Simulation summary

* monoclinic ZrO₂, substitutional Zn on the Zr site, charge -1, spin 1/2, about C1 symmetry: DD-PBE0 on HSE06 geometries (remark: this charge is never the stable one) net spin on all the O atoms 1.03 electrons, net spin on all the Zn atoms 0.01 electrons, net spin on all the Zr atoms -0.03 electrons
* reaction 3 HfN(s) + (CH3)3CNH2(g) → Hf3N4(s) + 5/4 C(s) + 11/4 CH4(g): optB88-vdW//rev-vdW-DF2 (remark: not checked against measurements) electronic reaction energy -1.67 eV, reaction free energy with each gas at 1 bar (200 °C) -2.86 eV, reaction free energy with each gas at 1 bar (300 °C) -3.06 eV, reaction free energy with each gas at 1 bar (400 °C) -3.26 eV
* initially bare Mo(100), then modified (added N: 1.3 per nm²), recoil ejection of Mo from the surface, kick along the outward normal to the Mo atom, which has 9 Mo-Mo and 1 Mo-N bonds to the surface and lies 0.60 Å below the highest atom, 0.79 nm² cell at 0 K, one trajectory after a recoil of 6.792 eV: r2SCAN molecular dynamics gain in potential energy (at 15.27 fs) 0.92 eV, gain in potential energy (at 31.71 fs) 2.08 eV, gain in potential energy (at 48.55 fs) 3.17 eV, gain in potential energy (at 68.2 fs) 4.18 eV, gain in potential energy (at 93.46 fs) 5.04 eV, gain in potential energy (at 127.15 fs) 5.62 eV
* amorphous HfO2 with 6.7 OH per nm², band of the bend of OH bonded to two Hf (the 3rd highest in wavenumber of 6 such; one mode per cell) at the reacting site before the step O-H* + O-HfCl3* → (O)2HfCl2* + HCl (earlier: HfCl4 binds at O-H and loses Cl as HCl), 1.2 nm² cell: rev-vdW-DF2 (remark: not checked against measurements; one small patch, and a learned potential made the glass) infrared intensity (per cell, field normal to the surface) 51 km/mol
* Y,Ta co-doped antipolar orthorhombic Pbca HfO₂ with 6.25% Y and 6.25% Ta on the cation sites, clamped to the polar phase's (001) plane at -2% biaxial strain, in its own lowest orientation, one quasi-random Hf28Y2Ta2O64 cell: PBEsol (remark: not checked against measurements) energy relative to the polar Pca21 film -45.0 meV per formula unit
* MoS₂, 5 layers, AbA CaC AcA CaC AcA stacking, sites lettered from the bottom, anions in capitals: rev-vdW-DF2 (remark: not checked against measurements; this method probably binds layers somewhat too strongly) interlayer binding energy (per interface) 22.74 meV/Å²
* ZnO(0001) (wurtzite, hydroxylated, 5.6 bridging OH/nm²), Si atom (in SiH3; bonded to 3 H, and to O of the surface) of the adsorbed product of the step O-H* + SiH3(NiPr2) → O-SiH3* + HNiPr2, coverage 0.92 per nm²: r2SCAN ΔSCF on r2SCAN+rVV10 geometries (remark: its lab check passed, but had no case like this; the slab has an unscreened polarization field; the slab's own field lowers the top's lines by roughly 0.2 eV against the substrate's; the product may have lower forms) core-level Si 2p3/2 binding energy (from the vacuum level of the adsorbate-free surface, calibrated to one measured line) 104.62 eV
* diamond cubic Si, complex formed by a Te substitutional and C at an interstitial site, net spin 1 μB at charge +1 and 0 μB at charge 0: HSE06 mass-weighted displacement ΔQ between the charge states (+1/0) 1.09 amu^½ Å, largest displacement of an atom between the charge states (+1/0) 0.11 Å
* InGaZnO₄ (amorphous, low density, 4.75 g/cm³), metal with a share of the trapped electrons at interstitial H (charge -1; with two electrons trapped on metals): r2SCAN ΔSCF (remark: not checked against measurements; a learned potential made the glass; some sites may ionize in a larger cell; some sites aren't minima in HSE06; most sites include a lasting rearrangement of the glass; most sites are probably less stable than at charge +1) scatter (1σ) of the core-level Ga 2p binding-energy shift (over 6 sites where that is Ga) 0.23 eV
* gaseous SeBr2, name: selenium dibromide: binary-encounter-Bethe (BEB) theory on G0W0 levels//ωB97X-D3(BJ) (remark: not checked against measurements) total electron-impact ionization cross section at 70 eV 12.9 Å², total electron-impact ionization cross section at 100 eV 11.9 Å², total electron-impact ionization cross section at 200 eV 8.76 Å², total electron-impact ionization cross section at 500 eV 4.84 Å², total electron-impact ionization cross section at 1000 eV 2.86 Å²
* diffusion of the interstitial B in bulk L12 Al3Sc: RPBE (remark: not checked against measurements) migration barrier 1.57 eV
* bare Co(0001) substrate, ordered monolayer of the carboxylic acid C7H5F9O2 (R-COOH → RCOO* + ½ H2, R = 1H,1H,2H,2H-perfluorohexyl), 3.81 molecules per nm², 2 per cell: optB88-vdW on rev-vdW-DF2 geometries (remark: this kind of calculation missed its lab check; such changes were mostly too negative; noisy by about 0.05 eV) change in work function on coating 0.64 eV
* SiH₄* → SiH₃* + H* over Si-terminated NbSi₂(101̄2) in the presence of 3.9 N(CH₃)₂ per nm², 1.53 nm² cell: harmonic transition-state theory on rev-vdW-DF2 (remark: this method missed its lab check on clean surfaces' barriers; the layer rearranges into a higher form than its reference, and a lower one may exist; it may split as it lands) log10 of the forward rate constant in s⁻¹ (200 °C) 13.0, log10 of the forward rate constant in s⁻¹ (300 °C) 13.1, log10 of the forward rate constant in s⁻¹ (400 °C) 13.1
* cubic In₃AlAs₄ in P4̄3m, substitutional Pt on the In site, an ordered alloy: DD-RSH-CAM (remark: unreliable, as a larger cell changes the relaxation energy greatly) relaxation energy (hole capture at charge -1) 0.23 eV, mean phonon energy (hole capture at charge -1) 19 meV
* dissociation of adsorbed SiH₂I₂ into adsorbed SiH₂I and adsorbed I on the Si-terminated (111) surface of CoSi₂ precovered with 4.0 cyclopentadienyl (Cp) per nm², 1.49 nm² cell: optB88-vdW//rev-vdW-DF2 (remark: the same calculation in rev-vdW-DF2 missed its lab check on clean surfaces' barriers; the layer rearranges into a higher form than its reference, and a lower one may exist; the layer has a lower arrangement that the search missed; a lower path may have been missed; no saddle, and the path may rise further) energy of the proposed path's top above the separately adsorbed products 1.58 eV
* zinc-blende SiC, complex formed by a C antisite on the Si site and a missing Si atom, 3C polytype, charge -1, spin 3/2, about Cs symmetry, nucleus: Si with 4 C at 1.83 to 1.94 Å, 3.51 Å from the atom with the most spin, mean of 2 alike: HSE06 (remark: the isotropic part lacks core polarization) isotropic ²⁹Si hyperfine coupling a 8.45 MHz, axial ²⁹Si hyperfine coupling b (A∥ = a + 2b) -0.22 MHz
* diamond (C), Cd substitutional, charge 0, spin 1, about C3v symmetry: HSE06 (remark: such values missed their lab check; not corrected for spin contamination) zero-field splitting D (spin-spin part only) 2331 MHz, size of the zero-field splitting E (spin-spin part only) 0.00 MHz
* amorphous In-Ga-Zn oxide (In:Ga:Zn = 1:3:2), O atom (bonded to 1 In, 2 Ga and 2 Zn; to 1 In, 1 Ga and 2 Zn without the defect; 2.32 Å from the defect) at an O vacancy (charge +2; the missing O was bonded to 2 Ga and 1 Zn; nearest metals Ga at 2.0 Å, Zn at 2.2 Å, Ga at 2.2 Å, Ga at 2.9 Å and Ga at 2.9 Å): LAK on r2SCAN geometries (remark: such values missed their lab check; a learned potential made the glass) quadrupole coupling C_Q of ¹⁷O -1.07 MHz
* amorphous In-Ga-Zn oxide (In:Ga:Zn = 1:3:6), O atom (bonded to 1 In, 1 Ga and 2 Zn; 2.38 Å from the defect) at an O vacancy with one H 2.9 Å away (charge -1; as H on metal; the missing O was bonded to 1 Ga and 3 Zn; the metals nearest to the vacant site are Zn at 1.7 Å, Ga at 1.7 Å, Zn at 1.7 Å, Zn at 2.6 Å and Zn at 2.9 Å): HSE06 on r2SCAN geometries (remark: such values missed their lab check; a learned potential made the glass; metals trap two of the electrons, and in HSE06 such forms are almost never as stable as charge +1; the sign means little, as η is near 1) quadrupole coupling C_Q of ¹⁷O -0.81 MHz
* trigonal Ni₂Al₃ in P3̄m1, freestanding [101̄0]-oriented nanowire, 0.74 nm in diameter,, 22 atoms per repeat, as Al14Ni8: PBEsol on rescaled r2SCAN geometries (remark: partly reconstructed from the ideal cut; a lower structure may have been missed) density of states at the Fermi level (broadened, with the Fermi level inside its gap) 0.212 states/(eV atom)
* amorphous Ga-Zn oxide (Ga:Zn = 1:5), O atom (bonded to 3 Zn; 2.80 Å from the defect) at an O vacancy holding two H (charge 0; as two H on metals; the missing O was bonded to 1 Ga and 3 Zn; nearest metals Zn at 1.6 Å, Ga at 2.0 Å, Zn at 2.2 Å, Zn at 2.3 Å and Ga at 3.3 Å): LAK on r2SCAN geometries (remark: such values missed their lab check; a learned potential made the glass) quadrupole coupling C_Q of ¹⁷O 4.06 MHz
* polar orthorhombic (Pca21) Hf0.5Zr0.5O2 with Mg on 6.25% of the cation sites and compensating vacancies on 3.12% of the O sites, clamped to the polar phase's (001) plane at -2% biaxial strain, in its own lowest orientation, one quasi-random Hf15Zr15Mg2O62 cell: HSE06 on r2SCAN+rVV10 geometries (remark: not checked against measurements) highest filled level relative to the polar Pca21 film's (aligned at the anions) -0.08 eV, lowest empty level relative to the polar Pca21 film's (aligned at the anions) -0.16 eV
* (101)-oriented α-cristobalite SiO₂ with a single-silanol surface concentration of 4.9 × 10¹⁴ cm⁻², Ga atom (in C2H4Ga; bonded to 2 C, and to 2 O of the surface) of the adsorbed product of the step O-GaEt2* → O-Ga(CH2CH2)* + C2H6 (earlier: GaEt3 binds at O-H and loses Et as C2H6), coverage 0.61 per nm²: PBEsol ΔSCF on r2SCAN+rVV10 geometries (remark: not checked against measurements; the product may have lower forms) core-level Ga 2p3/2 binding-energy shift (relative to Ga bonded to 3 C in gaseous GaEt3) 0.35 eV
* orthorhombic MgZnO₂ in Pmc2₁, substitutional C on the O site, an ordered alloy, on the 2a site with 2 Mg + 2 Zn neighbours at a mean 1.98 Å: DD-RSH-CAM (remark: an unsure finite-size correction; the host's gap may be too wide) transition level above valence band (+6/+4) 1.97 eV, transition level below conduction band (+6/+4) 3.76 eV